First-principles data

| compound | symmetry | system | functional | remark | result |
|---|---|---|---|---|---|
| tetragonal Zr3Ba4O10 | #139 | 8 GPa | DFT (PBEsol) | doubtful | hole effective mass (harmonic mean over directions) 1.861 m₀ |
| Sr4Hf3O10 | I4/mmm | at 10 GPa | TASK | - | hole effective mass (harmonic mean over directions) 1.380 m₀ |
| monoclinic Pb4Ca2Se3S3 | #10 | - | r2SCAN meta-GGA | - | hole effective mass (harmonic mean over directions) 0.248 m₀; modulus of rigidity (Hill average) 31.84 GPa; Hill-averaged Young's modulus 80.06 GPa; polycrystalline Poisson's ratio ν (Hill average) 0.257; longitudinal wave speed c_L in a polycrystal 3.920 km s⁻¹ |
| rhombohedral Mg2Cd3Te5 | #160 | (0001) plane strained biaxially by +2.4% | DFT (PBEsol) | - | hole effective mass (harmonic mean over directions) 0.275 m₀; energy difference ΔE with respect to the unstrained lattice 7.799 meV per atom; average in-plane stress (tensile positive) 1.574 GPa |
| wolframite NbInO4 | - | (001) plane strained biaxially by +2% | MGGAC | - | hole effective mass (harmonic mean over directions) 2.039 m₀ |
| Li3VTe4 | P-43m | - | TASK | - | hole effective mass (harmonic mean over directions) 1.227 m₀ |
| tetragonal Pb4ZnSSe4 | #87 | - | r2SCAN meta-GGA | - | hole effective mass (harmonic mean over directions) 0.268 m₀ |
| B2O3-I | - | uniaxially strained by -3% along [0001] | DFT (PBEsol) | doubtful | hole effective mass (harmonic mean over directions) 3.392 m₀ |
| triclinic C22H12S4 | #2 | 2 GPa | r2SCAN+rVV10 | doubtful | hole effective mass (harmonic mean over directions) 3.342 m₀ |
| Ga4P3Bi | I-42m | - | HLE17 | - | hole effective mass (harmonic mean over directions) 0.131 m₀; median optical transition energy 3.829 eV |
| monoclinic CdZnMg4O6 | #5 | uniaxial [010] strain of +2%, laterally clamped | r2SCAN meta-GGA | - | hole effective mass (harmonic mean over directions) 0.962 m₀; energy difference ΔE with respect to the unstrained lattice 3.568 meV per atom; σ (uniaxial, tension positive) 5.878 GPa |
| Sr2AlNbO6 | Fm-3m | +2.25% biaxial strain in the (111) plane | DFT-LDA | doubtful: the result may have an error that comes from the set-up or the analysis | hole effective mass (harmonic mean over directions) 1.222 m₀ |
| Cu2ZnSiS4 | Pc | -1.5% uniaxial strain along [100] | DFT (PBEsol) | - | hole effective mass (harmonic mean over directions) 0.682 m₀; energy difference ΔE with respect to the unstrained lattice 1.936 meV per atom; σ (uniaxial, tension positive) -2.271 GPa |
| orthorhombic PF3 | #40 | biaxially strained by +1.5% in the (100) plane, cell otherwise fixed | r2SCAN+D3(BJ) | doubtful | hole effective mass (harmonic mean over directions) 5.745 m₀ |
| Sr4Sb2S | I4/mmm | - | DFT (PBEsol) | - | hole effective mass (harmonic mean over directions) 0.282 m₀ |
| rhombohedral SnGa2ZnO6 | #146 | - | HSE06 hybrid DFT | doubtful | hole effective mass (harmonic mean over directions) 2.276 m₀ |